Calculations on Cu substituting for Ir in MnFeIrAl in R3m (1 in 8) with r2SCAN (remark: doubtful: the cells may be in different spin or electronic states, so their differences needn't come from the stated change) yield a density of states within about 0.4 eV of the Fermi level of 0.581 states/eV per atom, a spin polarisation near the Fermi level of -8.76 %, a net spin moment of the cell of 3.913 μB and a largest spin moment on one atom of 3.576 μB.